{"compound": "sodium lithium molybdenum oxide NaLiMoO₄", "space_group": "P4₁22, tetragonal", "method": "G0W0@r2SCAN", "least direct gap by G0W0 from r2SCAN [eV]": 7.06, "excess of the least direct gap over the band gap by G0W0 from r2SCAN [eV]": 0.00}